Calculated properties

According to rev-vdW-DF2, the loss of one F atom from adsorbed CF2 to the Rh(100) surface, leaving CF* and F* has a d(F–C) at the transition state for the bond being cleaved of 1.73 Å, an absolute value of the transition-state imaginary frequency, frozen slab of 306 1/cm, a q_ads(TS), net Bader charge of -0.53 e and a ZPE correction to E_a,fwd of -0.04 eV.